Simulation summary

r²SCAN predicts that Ag3SH2 [Immm] has a crystal density of 6.945 g cm⁻³, an average nearest-neighbor distance ⟨dNN⟩ of 2.081 Å, a unit-cell parameter a of 2.874 Å, a length of lattice vector b of 6.014 Å, a lattice constant c of 9.897 Å and a mean distance between the hydrogen site and the 4 closest atoms of 1.994 Å.
r2SCAN+D3(BJ) predicts that Sn2S3Se [P-1] has a crystal density of 4.783 g cm⁻³, an average nearest-neighbor distance ⟨dNN⟩ of 2.592 Å, a unit-cell parameter a of 7.068 Å, a length of lattice vector b of 7.103 Å and a lattice constant c of 7.398 Å.
r²SCAN predicts that Ni2TaIn [P4/mmm, tetragonal] has a crystal density of 11.45 g cm⁻³, an average nearest-neighbor distance ⟨dNN⟩ of 2.636 Å, a unit-cell parameter a of 3.134 Å, a lattice constant c of 6.100 Å and a mean distance between the indium site and the 8 closest atoms of 2.814 Å.
r²SCAN gives InNi4BaO7 [F-43m, cubic] a crystal density of 6.024 g cm⁻³, an average nearest-neighbor distance ⟨dNN⟩ of 2.002 Å, a unit-cell parameter a of 8.708 Å and a mean distance between the nickel site and the 4 closest atoms of 1.899 Å.
r²SCAN predicts that Ni2CrHg5O8 [P4/mmm, tetragonal] has a crystal density of 10.29 g cm⁻³, an average nearest-neighbor distance ⟨dNN⟩ of 2.125 Å, a unit-cell parameter a of 4.393 Å, a lattice constant c of 10.87 Å and a mean distance between the mercury site and the 6 closest atoms of 2.468 Å.
GGA-PBEsol gives Li2SiTe3 [P31m, trigonal] a crystal density of 4.214 g cm⁻³, an average nearest-neighbor distance ⟨dNN⟩ of 2.543 Å, a unit-cell parameter a of 7.590 Å, a lattice constant c of 6.709 Å and a mean distance between the lithium site and the 4 closest atoms of 2.844 Å.
r²SCAN predicts that Cu2CaCs2S4 [C2/m, monoclinic] has a crystal density of 4.025 g cm⁻³, an average nearest-neighbor distance ⟨dNN⟩ of 2.604 Å, a unit-cell parameter a of 15.32 Å, a length of lattice vector b of 4.004 Å, a lattice constant c of 7.972 Å and a conventional unit cell angle β of 108.7 deg.
r²SCAN predicts that SnCuPd2 [Fm-3m, cubic] has a crystal density of 10.62 g cm⁻³, an average nearest-neighbor distance ⟨dNN⟩ of 2.717 Å, a unit-cell parameter a of 6.275 Å and a mean distance between the palladium site and the 8 closest atoms of 2.717 Å. As measured, SnCuPd2 (cabriite) has a density of 10.7 g/cm³.
r²SCAN predicts that Sn7S2SeTe4 [R3m, rhombohedral] has a crystal density of 5.939 g cm⁻³, an average nearest-neighbor distance ⟨dNN⟩ of 2.965 Å, a unit-cell parameter a of 4.348 Å and a lattice constant c of 76.03 Å.
r²SCAN gives La3Sb2Te [P63/mmc, hexagonal] a crystal density of 6.173 g cm⁻³, an average nearest-neighbor distance ⟨dNN⟩ of 3.237 Å, a unit-cell parameter a of 4.607 Å, a lattice constant c of 23.05 Å and a mean distance between the lanthanum site and the 6 closest atoms of 3.283 Å.
r²SCAN gives In4NiPd [P4/mmm, tetragonal] a crystal density of 8.361 g cm⁻³, an average nearest-neighbor distance ⟨dNN⟩ of 2.697 Å, a unit-cell parameter a of 4.435 Å, a lattice constant c of 6.305 Å and a mean distance between the nickel site and the 8 closest atoms of 2.685 Å.
r²SCAN gives Zn2Cu2AgAu2 [C2/m, monoclinic] a crystal density of 12.30 g cm⁻³, an average nearest-neighbor distance ⟨dNN⟩ of 2.592 Å, a unit-cell parameter a of 9.275 Å, a length of lattice vector b of 3.031 Å, a lattice constant c of 7.307 Å and a conventional unit cell angle β of 92.95 deg.